First-principles data

Task: estimate the diffusion Monte Carlo on cohesion (with LDA's fixed nodes, against r2SCAN) result for Al$_3$O$_3$N in R$\bar{3}$m.
Answer: cohesive energy correction ΔE$_{coh}$ from diffusion quantum Monte Carlo -0.01 eV atom⁻¹

Task: estimate the diffusion Monte Carlo on cohesion (with LDA's fixed nodes, against r2SCAN) result for zinc aluminum selenide in P$\bar{4}$2c.
Answer: cohesive energy correction ΔE$_{coh}$ from diffusion quantum Monte Carlo -0.06 eV atom⁻¹

Q: What does diffusion Monte Carlo on cohesion (with LDA's fixed nodes, against r2SCAN+rVV10) give for aluminium antimonate in P$\bar{4}$2$_1$m?
A: The cohesive energy correction ΔE$_{coh}$ from diffusion quantum Monte Carlo is -0.03 eV atom⁻¹.

Q: What does diffusion Monte Carlo on cohesion (with LDA's fixed nodes, against r2SCAN+rVV10) give for KP$_3$I$_4$ in P2$_1$/c?
A: The cohesive energy correction ΔE$_{coh}$ from diffusion quantum Monte Carlo is -0.13 eV atom⁻¹.

Task: estimate the diffusion Monte Carlo on cohesion (with LDA's fixed nodes, against r2SCAN+rVV10) result for sodium antimony hexafluoride in R$\bar{3}$.
Answer: cohesive energy correction ΔE$_{coh}$ from diffusion quantum Monte Carlo 0.04 eV atom⁻¹

Q: What does diffusion Monte Carlo on cohesion (with LDA's fixed nodes, against r2SCAN) give for AlPSe$_4$ in I$\bar{4}$?
A: The cohesive energy correction ΔE$_{coh}$ from diffusion quantum Monte Carlo is 0.04 eV atom⁻¹.

Task: estimate the diffusion Monte Carlo on cohesion (with LDA's fixed nodes, against r2SCAN+rVV10) result for tristrontium diarsenate in R$\bar{3}$m.
Answer: cohesive energy correction ΔE$_{coh}$ from diffusion quantum Monte Carlo -0.12 eV atom⁻¹

Q: What does diffusion Monte Carlo on cohesion (with LDA's fixed nodes, against r2SCAN) give for cubic Sr2Si in Fm-3m?
A: The cohesive energy correction ΔE$_{coh}$ from diffusion quantum Monte Carlo is -0.19 eV atom⁻¹.

Q: What does diffusion Monte Carlo on cohesion (with LDA's fixed nodes, against r2SCAN+rVV10) give for Ba$_6$Si$_2$OS in P2$_1$/c?
A: The cohesive energy correction ΔE$_{coh}$ from diffusion quantum Monte Carlo is -0.46 eV atom⁻¹.

Task: estimate the diffusion Monte Carlo on cohesion (with LDA's fixed nodes, against r2SCAN+rVV10) result for CaBr$_2$F$_8$ in I422.
Answer: cohesive energy correction ΔE$_{coh}$ from diffusion quantum Monte Carlo -0.28 eV atom⁻¹

Q: What does diffusion Monte Carlo on cohesion (with LDA's fixed nodes, against r2SCAN+rVV10) give for P$_3$O$_6$F$_3$ in R3m?
A: The cohesive energy correction ΔE$_{coh}$ from diffusion quantum Monte Carlo is -0.10 eV atom⁻¹.

Q: What does diffusion Monte Carlo on cohesion (with LDA's fixed nodes, against r2SCAN) give for hexaboron monoxide in R$\bar{3}$m?
A: The cohesive energy correction ΔE$_{coh}$ from diffusion quantum Monte Carlo is -0.16 eV atom⁻¹.